First-principles data

According to DFT (PBEsol), a neutral Au vacancy in Ba2SrAu (P4/mmm) (32-atom cell, from the pure elements) (remark: doubtful) has a defect formation enthalpy ΔHf of 1.51 eV.
According to optB86b-vdW, TiCoAl(001) surface (Cmcm) (t_film = 10.0 Å) (remark: doubtful: it includes the strain energy of another functional's geometry) has an E_surf of 2.24 J/m².
At the hybrid DFT (HSE06) level, MgMnPd6(100) surface (I4mm) (t_film = 5.8 Å) shows a magnetic moment per atom of 0.70 Bohr magnetons per atom.
At the DFT (PBEsol) level, a neutral indium-on-gold antisite defect (11-fold site) in CoPdAu2In (P3m1) (30 atoms/cell) shows a DOS near EF (about ±0.4 eV) of 0.943 states/eV per atom, a spin polarisation near the Fermi level of -0.32 %, a total spin moment ms of the cell of 0.422 Bohr magnetons and a maximum site-projected spin moment of 1.889 Bohr magnetons.